DFT results

[rev-vdW-DF2] hydrogen adatom on CO-precovered ruthenium (0001) (3.8 × 10¹⁴ CO per cm²), slab cell with a surface area of 1.59 nm²: shortest adsorbate-to-substrate H–Ru bond distance = 1.88 Å